DFT results

H2O4RhTl [C2/c, No. 15] by r2SCAN+rVV10 => formation energy from the elements -0.96 eV atom⁻¹